crystal	symmetry	theory	result
K5AgO2S	P4/mmm, tetragonal	r2SCAN + SOC	magnitude of the valence-band spin splitting 0.00 meV; VB spin-splitting coefficient α 0.00 eV Å; conduction-band spin splitting 0.00 meV; conduction-band spin-splitting coefficient α 0.00 eV Å
CaSnSe3	R-3	r2SCAN+rVV10	bulk elastic modulus 53 GPa
SrCu4Al6	P-6m2, hexagonal	r2SCAN	reflectance dip wavelength 490 nm; R at the reflectance dip 62 %
C17H12FNO3	P2_1, monoclinic	r2SCAN+rVV10	average Bader volume of C 9.5 Å3; average Bader volume of H 6.4 Å3; average Bader volume of O 15.0 Å3; average Bader volume of N 15.8 Å3; average Bader volume of F 15.9 Å3
AuSn2Se4	Cc, monoclinic	r2SCAN+rVV10	occupied Se 4p band center relative to the Fermi level -3.43 eV
K2Sb2Se3S	P1, triclinic	HSE06	calculated VBM–CBM gap 1.84 eV
La4Cu2O	I4/mmm, tetragonal	r2SCAN	reflectance at 450 nm 49 %; reflectance at 550 nm 56 %; reflectance at 633 nm 56 %; reflectance at 650 nm 56 %
Na2CeUSe4	P2/m, monoclinic	r2SCAN+rVV10	4p orbital population per Se atom (occupied states) 4.7; mean energy of the filled selenium 4p states measured from the valence band edge -3.28 eV
CsKAuH3	P6_3/mmc, hexagonal	r2SCAN	average Bader volume of Cs 39.4 Å3; average Bader volume of K 23.4 Å3; average Bader volume of Au 35.2 Å3; average Bader volume of H 12.5 Å3
Na2CeTbSe4	P2/m, monoclinic	r2SCAN+rVV10 shifted to the HSE06 gap	index of refraction at 589 nm for light polarized perpendicular to the ab-plane 2.17; refractive index n along [010] at λ = 589 nm 2.30; na(589 nm) 2.30
VW2Al	P4_2/mmc, tetragonal	r2SCAN	unscreened intraband plasma energy 2.47 eV; lowest unscreened intraband plasma energy over electric-field directions 2.22 eV; first (lowest) plasmon energy 21.63 eV; solar-weighted absorptance of an optically thick sample 39 %; visible light transmission (VLT) through a 10 nm film 15 %; hyperbolic spectral bandwidth Δ(ħω) 0.00 eV
FrP	P2_12_12_1, orthorhombic	r2SCAN+rVV10	calculated direct band gap 0.85 eV; calculated band gap including spin-orbit coupling 0.87 eV; calculated minimum direct band gap with spin-orbit coupling 0.87 eV
C14H12CoN4O2	C2/c, monoclinic	r2SCAN+rVV10	elastic stiffness constant C11 21.5 GPa; elastic stiffness constant C12 14.2 GPa; elastic stiffness constant C13 16.8 GPa; elastic stiffness constant C22 15.1 GPa; elastic stiffness constant C23 15.5 GPa; elastic stiffness constant C33 22.9 GPa
Ba2Zn3SnGe4	P-4m2, tetragonal	r2SCAN	formation enthalpy -0.38 eV atom⁻¹
CaLaMgSn	F-43m, cubic	r2SCAN	calcium 3d density of states at the Fermi energy per eV per calcium atom 0.78; lanthanum 5d density of states at the Fermi energy per eV per lanthanum atom 1.51; lanthanum 4f density of states at the Fermi energy per eV per lanthanum atom 0.21; tin 5s density of states at the Fermi energy per eV per tin atom 0.054; tin 5p density of states at the Fermi energy per eV per tin atom 0.16
Y2SiS5	P2_1/c, monoclinic	r2SCAN shifted to the HSE06 gap	direct optical absorption onset E_onset at 1 μm⁻¹ 3.55 eV; calculated blueshift of the absorption onset from the bandgap 0.22 eV; direct optical absorption onset E_onset at 10 μm⁻¹ 3.98 eV; direct optical absorption coefficient α at λ = 589 nm 0.00 per μm; maximum theoretical PV efficiency for a 0.5-micrometer-thick absorber (direct absorption only) 1.1 %
BaBiAlSe4	P2_1/m, monoclinic	r2SCAN+rVV10	energy separation between the two highest valence bands 0.10 eV
Nb3Mn4Al	P4/mmm	r2SCAN	atomic volume 14.7 A^3/atom
TiRh5Zn4	P4/mmm, tetragonal	r2SCAN	unscreened intraband plasma energy 4.94 eV; lowest unscreened intraband plasma energy over electric-field directions 4.15 eV; first (lowest) plasmon energy 12.71 eV; solar-weighted absorptance of an optically thick sample 41 %; visible light transmission (VLT) through a 10 nm film 24 %; hyperbolic spectral bandwidth Δ(ħω) 0.00 eV
MgBeSn2P4	I-4	r2SCAN	elastic stiffness constant C11 103 GPa; elastic stiffness constant C12 52.4 GPa; elastic stiffness constant C13 52.2 GPa; elastic stiffness constant C33 113 GPa; elastic stiffness constant C44 50.9 GPa; elastic stiffness constant C66 51.0 GPa
ScTiPd4	Cmcm, orthorhombic	r2SCAN	absolute value of eQV_zz/h at the titanium nucleus 13.9 MHz; highest nuclear quadrupole resonance frequency of titanium 2.88 MHz
Rb5BiO4F2	Amm2, orthorhombic	r2SCAN+rVV10	E_above_hull 48 meV atom⁻¹; atomization energy per atom 3.55 eV atom⁻¹; density 4.45 g/cm3; DFT+SOC formation energy -1.862 eV atom⁻¹
Ru2GaSn	Fm-3m, cubic	r2SCAN	N(EF) with SOC 0.33 per eV per atom
ZrRh3In2	Cmmm, orthorhombic	r2SCAN	average Bader volume of Zr 12.6 Å3; average Bader volume of Rh 19.0 Å3; average Bader volume of In 15.7 Å3